Rh(acac)(CO)$_2$* → Rh(CH$_3$C(O)CHC(CH$_2$)O)(CO)$_2$* + H* on Rh(211) with 7.9 preadsorbed O atoms per nm², 1.78 nm² cell, acac: acetylacetonate by optB88-vdW//rev-vdW-DF2 (remark: the same calculation in rev-vdW-DF2 missed its lab check on clean surfaces' barriers; the layer rearranges into a higher form than its reference, and a lower one may exist) → transition-state level on the energy profile, with the gas-phase reactant as zero -0.63 eV
a-In-Zn-O (cation ratio In:Zn = 2:1), H atom (neighbours In at 1.82 Å (which has 4 O), In at 2.01 Å (5 O); nearest O at 2.74 and 2.82 Å) at an O vacancy holding one H (charge 0; as H on metal; the missing O was bonded to 3 In; nearest metals In at 2.1 Å, In at 2.2 Å, In at 2.8 Å, In at 2.9 Å and In at 3.5 Å) by HSE06 on r2SCAN geometries (remark: not checked against measurements; a learned potential made the glass; the structure isn't a minimum in HSE06; this form is never the stable one in HSE06) → isotropic hyperfine coupling a$_{iso}$(¹H) 25.9 MHz, smallest-magnitude eigenvalue of the ¹H hyperfine matrix 22.8 MHz, principal hyperfine parameter A$_{ii}$ of ¹H (second largest in magnitude) 23.3 MHz, principal hyperfine parameter A$_{ii}$ of ¹H (largest in magnitude) 31.6 MHz
NH$_2$/NH-terminated β-Si$_3$N$_4$(0001) (6.0 NH$_2$ nm⁻², 6.0 NH nm⁻²), band of the antisymmetric C-H stretch of CH3 bonded to N (the lower in wavenumber of 2 such; 2 modes per cell) at the reacting site before the step N-Hf(NH2)(NEtMe)2* + NH3 → N-Hf(NH2)2(NEtMe)* + HNEtMe (earlier: Hf(NEtMe)4 binds at N-H and loses NEtMe as HNEtMe, then NH3 replaces the grafted group's NEtMe with NH2, releasing HNEtMe), 1.5 nm² cell by GGA-PBEsol (remark: such values missed their lab check in r2SCAN+rVV10) → intensity-weighted mean harmonic frequency 2873 cm-1
aluminum substituting for germanium in a free-standing black-phosphorus-like puckered GeS monolayer by rev-vdW-DF2 (remark: a lower bound, as the guest's own compounds aren't counted; not checked against measurements) → energy of formation when neutral, germanium-rich, taking aluminum from its fcc crystal -0.56 eV, energy of formation when neutral, sulfur-rich, taking aluminum from its fcc crystal -1.02 eV
N dangling bond (backed by two Si) near the interface of nitrided SiO$_2$ on Si$_{0.75}$Ge$_{0.25}$(110) strained to Si, 0.3 Å into the amorphous SiO2 from interface 2, total charge 0, reaction: N-H + H′2 → N-H′ + HH′ by HSE06 + transition-state theory with a kT/h prefactor (remark: one path at one site in one model; this method missed its lab check) → log10(k$_{forward}$ [s⁻¹]), ZPE included, at 125 °C -26.6, log10(k$_{forward}$ [s⁻¹]), ZPE included, at 400 °C -10.2, log10(k$_{rev}$/s⁻¹) with zero-point energy correction at 125 °C -26.5, log10(k$_{rev}$/s⁻¹) with zero-point energy correction at 400 °C -10.2
Ge(100)-(2×1), with one I on each dimer atom, etch step (*Ge)2(*GeI)GeI + I2(g) → (*Ge)(*GeI)GeI2 + *GeI (I2 breaking the Ge-Ge back bond), 1.28 nm² cell by r2SCAN+rVV10 → shorter newly formed Ge-I bond length in the product 2.59 angstrom, longer new Ge-I bond, product-state length 2.59 angstrom
reaction chd* → cyclo[CH2CHCHCHCHCH]* + H* on Ru(0001) precovered with 2.5 acac per nm², 1.59 nm² cell, acac: acetylacetonate, chd: 1,3-cyclohexadiene by r2SCAN+rVV10//rev-vdW-DF2 (remark: the same calculation in rev-vdW-DF2 missed its lab check on clean surfaces' barriers; any barrier to entering the layer is left out) → transition-state level on the energy profile, with the gas-phase reactant as zero -1.55 eV
CuAu-I ordered In$_{0.5}$Ga$_{0.5}$As, V$_{\mathrm{In}}$-S$_{\mathrm{As}}$ pair, In and Ga in alternate (001) planes (the real alloy is mostly random), charge -2, Cs symmetry, local vibrational mode: the only one by HSE06 at r2SCAN's lattice (remark: may lie within the host's longitudinal optical band) → harmonic vibrational frequency (64-site supercell, single k-point) 286 cm-1
3-atom Re cluster on bare C54 TiSi$_2$, (001) face, lowest form found, unreacted with the surface by RPBE (remark: the same calculation in r2SCAN+rVV10 missed its lab check; rests on an intact structure that is metastable against reacting with the surface; the flat form may be barely stable, or a saddle; the thin slab distorts; the surface is metastable, as it has a lower form) → average adatom–adatom binding energy per atom of the cluster, isolated-adatom reference (positive = attractive) 0.44 eV, E$_{detach}$ (one atom to an isolated adatom) 0.67 eV, per-atom energy with the bulk metal as zero 1.61 eV, E$_b$ = (E$_{slab}$ + n E$_{atom}$ − E$_{cluster}$/slab)/n 5.44 eV
amorphous In-Ga-Zn oxide (In:Ga:Zn = 1:4:1), O atom (bonded to 1 In and 2 Ga; 2.85 Å from the defect) at interstitial H (charge -1; as H on metal; nearest metals Ga at 1.6 Å, Ga at 2.1 Å, In at 3.1 Å, Ga at 3.3 Å and Ga at 3.4 Å) by r²SCAN (remark: not checked against measurements; a learned potential made the glass; usually not the lowest form at this charge; includes a lasting rearrangement of the glass; without the cell's charged background, about 0.2 eV higher per unit of positive charge; with the core hole its sign may differ) → initial-state O 1s core-level binding energy shift relative to the O average in the defect-free film 0.39 eV, initial-state ΔBE(O 1s) vs. the same atom without the defect 0.09 eV
one Ca atom on free-standing monolayer 1H-WSe2 with one Se vacancy in the upper face by rev-vdW-DF2 on r2SCAN+rVV10 geometries (remark: the same calculation in r2SCAN+rVV10 missed its lab check) → depth of the deepest binding site below the free-atom energy (positive if bound) 2.87 eV, E$_{TS}$ − E$_{free}$ atom for penetration through the sheet 3.07 eV, energy relative to an adatom on the pristine sheet at its deepest site -2.23 eV, energy relative to an adatom on the pristine sheet at the transition state for passing through 3.72 eV
zircon-type ZrSiO$_4$, V$_{\mathrm{Si}}$ defect, net spin 0 μB at charge -2 and 1 μB at charge -3, in a metastable form at charge -2 by HISS (remark: one charge is never the lowest (negative U); a lower electronic state was found; one vibration describes it poorly; the carrier moves to other atoms on the way, and a lower barrier may exist; such barriers missed their lab check, and real ones can be far lower) → classical electron-capture energy barrier from the crossing of the configuration-coordinate curves, initial charge -2 0.03 eV, nonradiative electron capture barrier in the Marcus approximation, charge state -2 before capture 0.03 eV
alpha-Al2O3 [R-3c], C on O's site next to a vacancy of O, net spin 0 μB at charge +2 and 1 μB at charge +1, in a metastable form at charge +1 by DD-r2SCAN (remark: it has rearranged away from the named sites) → offset ΔQ of the potential energy curve minima for charge states +2 and +1 3.18 amu^½ Å, maximum ionic displacement between the +2 and +1 charge states 0.59 angstrom
4H-SiC [#186], Ti$_{\mathrm{Si}}$-Mg$_{\mathrm{Si}}$ pair, 4H polytype, charge -2, on the Si site with 4 C at 1.88 to 1.89 Å, atom: Mg with 4 C at 2.08 to 2.09 Å, part of the defect by PBEsol ΔSCF on r2SCAN geometries (remark: such values missed their lab check, which had only other elements; the frozen core may make Mg's shifts 10 to 20% too large) → Mg 2p core-level shift with respect to Mg_Si in the -2 charge state 0.14 eV
missing O atom with H added, near the boundary of amorphous ZrO$_2$ on amorphous Al$_2$O$_3$, 0.9 Å into the amorphous Al2O3 from interface 1 by HISS (remark: one site in one model; includes a wider rearrangement of the stack; a lower structure may be missing; the passivant doesn't stay bonded at the defect; a nearby site is lower; a lower state of another sort isn't counted; its depth differs with its charge; not checked against measurements) → reaction energy of passivation with H$_2$ as the atomic reservoir, E$_F$ at midgap of amorphous ZrO$_2$ (negative if exothermic) -0.32 eV
a-In-Zn-O (cation ratio In:Zn = 1:5), Zn atom (bonded to 4 O; 3.21 Å from the defect) at an O vacancy (charge 0; the missing O was bonded to 4 Zn; nearest metals Zn at 1.7 Å, Zn at 1.8 Å, Zn at 1.9 Å, Zn at 2.1 Å and Zn at 3.2 Å) by r²SCAN (remark: such values missed their lab check; a learned potential made the glass; it may ionize in a larger cell) → electric quadrupole interaction constant C_Q(⁶⁷Zn) -13.8 MHz, η (EFG) 0.68
aqueous [Ge(C6H5O)(OH)4]⁻, trigonal bipyramidal, singlet, ligand bound by 1 phenolic O; ligand, in any protonation state: phenolate by ωB97M-V/SMD//B3LYP-D4 with no outer waters → Wiberg bond order from germanium to the ligand's phenolic O 0.49, smallest WBI between Ge and coordinated OH⁻ 0.61, highest WBI among the Ge–OH bonds 0.69
hydroxylated monoclinic HfO2(001), with 7.6 bridging OH per nm², C atom (in C4HF6; bonded to 2 F and C, and to O of the surface) of reacted hexafluorobutadiene (turned into C4HF6 (with H from the slab, on Hf and O)), coverage 0.95 per nm² by r2SCAN ΔSCF on r2SCAN+rVV10 geometries (remark: not checked against measurements; other products may be lower) → C 1s core-level shift with respect to C bound to 2 F and another C in gaseous C$_4$F$_6$ 0.57 eV, initial-state C 1s binding energy shift with respect to C bound to 2 F and another C in gaseous C$_4$F$_6$ 1.32 eV, ΔBE_final-state(C 1s) vs. C bonded to 2 F and C in C$_4$F$_6$(g) -0.75 eV
a-In-Zn-O (cation ratio In:Zn = 1:1), O atom (bonded to 2 In and 2 Zn; 3.71 Å from the defect) at interstitial H (charge +1; as a hydroxyl; nearest metals In at 2.4 Å, Zn at 2.4 Å, In at 2.7 Å, Zn at 2.7 Å and In at 2.7 Å) by r²SCAN (remark: such values missed their lab check; a learned potential made the glass) → oxygen-17 quadrupolar coupling C_Q -3.62 MHz, η (EFG) 0.34
a-Ga-Zn-O (cation ratio Ga:Zn = 1:1), Ga atom (bonded to 4 O; 3.34 Å from the defect) at interstitial H (charge +1; as a hydroxyl; nearest metals Zn at 2.3 Å, Zn at 2.3 Å, Ga at 2.4 Å, Zn at 2.5 Å and Ga at 3.0 Å) by HSE06 on r2SCAN geometries (remark: such values missed their lab check; a learned potential made the glass; the sign means little, as η is near 1) → ⁷¹Ga C_Q 20.9 MHz
MgZnO$_2$:Ge (space group Pmc2₁) with Ge substituting 6.25% of Mg, [Ge_Mg] = 1.3×10²¹ cm⁻³, ordered alloy, periodic array of neutral dopants, at the undoped r2SCAN lattice, no spin-orbit coupling by HSE06 on r2SCAN geometries (remark: not checked against measurements; the valence band edge is ill-defined) → calculated lowest in-gap impurity band centre, E − E$_{VBM}$ 0.15 eV, calculated bottom of the lowest impurity band in the gap, above the valence band edge 0.07 eV, calculated top of the lowest impurity band in the gap above the valence band edge 0.24 eV, filling of the first impurity band in the gap 100 %, localization on Ge of the lowest impurity band in the gap 0.0 %, Ge-neighbor fraction of the lowest IB in the gap 22 %
Cu(110) (clean surface), C atom (in CO; bonded to O, and to Cu of the surface) of the adsorbed product of the step CoCp(CO)2 → Co(C5H5)(CO)* + CO*, coverage 0.93 per nm² by RPBE ΔSCF on r2SCAN+rVV10 geometries (remark: its lab check passed, but had no case like this; the product may have lower forms) → BE(C 1s) relative to the Fermi edge with single-line experimental calibration 285.94 eV
rutile GeO$_2$, Sc$_{\mathrm{Ge}}$ defect, charge 0, spin 1/2, about Cs symmetry, nucleus: O with 2 Ge at 1.95 to 1.97 Å and 1 Sc at 2.16 Å, with the most spin by HSE06 → ¹⁷O A-tensor eigenvalue of smallest magnitude 66.5 MHz, intermediate-magnitude principal value of the ¹⁷O hyperfine tensor 69.1 MHz, largest-magnitude principal value of the ¹⁷O hyperfine tensor -290 MHz, core contribution to the ¹⁷O Fermi contact term 102 MHz
cubic Mo [#229], C-F pair, with C interstitial and F substituting off-center for Mo,, 108-site supercell, 2.32 Å apart, sharing no host neighbours, C beside 5 Mo, F beside 3 Mo by r²SCAN → off-center displacement of F 1.28 angstrom
gas-phase e⁻ + BCl$_3$(OC4H8) → BCl$_2$(OC4H8) + Cl⁺ + 2 e⁻, thf: tetrahydrofuran by CCSD(T)//ωB97X-D3(BJ) (remark: not checked against measurements) → 0 K thermochemical threshold energy 17.90 eV
a-In-Zn-O (cation ratio In:Zn = 5:1), O atom (bonded to 4 In; to 3 In without the defect; 3.42 Å from the defect) at interstitial H (charge -1; as a hydroxyl; nearest metals Zn at 2.4 Å, In at 2.6 Å, In at 2.6 Å, In at 2.7 Å and In at 2.9 Å) by LAK on r2SCAN geometries (remark: such values missed their lab check; a learned potential made the glass; metals trap two of the electrons, and in HSE06 such forms are almost never as stable as charge +1; includes a lasting rearrangement of the glass; the sign means little, as η is near 1) → oxygen-17 quadrupolar coupling C_Q -2.40 MHz
initially bare hexagonal La2O3(0001), after replacing 3.3 O per nm² by 2 Cl each, 1.20 nm² cell by r2SCAN+rVV10 (remark: a rebuilt layer, which a real surface needn't reach) → mean Bader charge before modification of surface La bonded to 3 Cl of the added atoms 2.09 e, avg. Bader partial charge, surface La carrying 3 added Cl, after modification 2.07 e, ⟨d(La–O)⟩ of the intact back bonds before modification for surface La bonded to 3 of the added Cl atoms 2.597 angstrom, mean d(La–O) of intact back bonds, post-modification, surface La with 3 added Cl 2.359 angstrom
reaction Al(CH3CH(CH2)CH3)(EtCp)* → Al(EtCp)* + CH3CH(CH2)CH3* on Al-terminated RuAl(100) by harmonic transition-state theory on rev-vdW-DF2 (remark: this method missed its lab check on barriers) → log10 k$_{fwd}$ (s⁻¹) at 200 °C 5.2, log10 k$_{fwd}$ (s⁻¹) at 300 °C 6.9, log10 k$_{fwd}$ (s⁻¹) at 400 °C 8.0, lg(k$_{rev}$/s⁻¹) at 300 °C, site-normalised, unit coverages 9.6
ZrO$_2$:(La,W) in the polar Pca2₁ phase, on 6.25% and 3.12% of cation sites respectively, stress-free, one quasi-random Zr29La2WO64 cell, uniform polarization reversal through the tetragonal structure by r2SCAN+rVV10 → mean anion–cation relative displacement 0.557 angstrom, path-averaged effective charge of an anion -1.97 e
vacuum-separated ZrO$_2$ (011) slab containing 8 cation planes and constructed from the non-centrosymmetric orthorhombic structure (space group Pca2_1), polar axis c, with 3 × (O replaced by NH) on each face per 38 Å² cell by r2SCAN on r2SCAN+rVV10 geometries (remark: not checked against measurements; includes the effect of the field from its faces' net charge; the bare film is only metastable) → ΔE$_{rxn}$ of the bare slab with NH$_3$, evolving H$_2$O, per O exchanged for NH (negative if exothermic) 1.000 eV
amorphous In2O3, O atom (bonded to 4 In; to 3 In without the defect; 3.92 Å from the defect) at interstitial H (charge -1; as a hydroxyl; nearest metals In at 2.5 Å, In at 2.6 Å, In at 2.6 Å, In at 2.7 Å and In at 3.0 Å) by HSE06 on r2SCAN geometries (remark: such values missed their lab check; a learned potential made the glass; it may ionize in a larger cell; metals trap two of the electrons, and in HSE06 such forms are almost never as stable as charge +1; includes a lasting rearrangement of the glass) → oxygen-17 quadrupolar coupling C_Q 2.92 MHz
the reaction AlH3Br* → AlH3* + Br* on Al-terminated D023-ZrAl3(110) by optB88-vdW//rev-vdW-DF2 (remark: the same calculation in rev-vdW-DF2 missed its lab check) → activation barrier relative to the adsorbed reactant 0.10 eV